DFT results

* Li2MnCl4 (Cmmm): r²SCANh energy gap at the r²SCANh level 4.49 eV, E_g,dir − E_g (r2SCANh) 0.00 eV
* alpha-ferrous sulfate: r²SCANh energy gap at the r²SCANh level 2.73 eV, E_g,dir − E_g (r2SCANh) 0.00 eV
* FeCO3 (C2/c): r²SCANh energy gap at the r²SCANh level 2.66 eV
* LiMnTiI6 (P312): r²SCANh energy gap at the r²SCANh level 1.56 eV, E_g,dir − E_g (r2SCANh) 0.00 eV
* CaNiCo3O8 (R-3m): r²SCANh energy gap at the r²SCANh level 0.66 eV, E_g,dir − E_g (r2SCANh) 0.16 eV
* CuNiO(SO4) (C2/c): r²SCANh energy gap at the r²SCANh level 2.61 eV
* cobalt orthosilicate (Pmn21): r²SCANh energy gap at the r²SCANh level 3.54 eV, E_g,dir − E_g (r2SCANh) 0.00 eV
* Na3Sr3FeAs4 (P63mc): r²SCANh energy gap at the r²SCANh level 1.51 eV, E_g,dir − E_g (r2SCANh) 0.04 eV
* Li5Mn4O10 (P1): r²SCANh energy gap at the r²SCANh level 2.47 eV, E_g,dir − E_g (r2SCANh) 0.03 eV
* Li4Fe3CrO8 (C2/m): r²SCANh energy gap at the r²SCANh level 2.41 eV, E_g,dir − E_g (r2SCANh) 0.18 eV
* K2Ba2Pt3 (I213): r²SCANh energy gap at the r²SCANh level 1.73 eV
* LiFeS2 (R3m): r²SCANh energy gap at the r²SCANh level 1.70 eV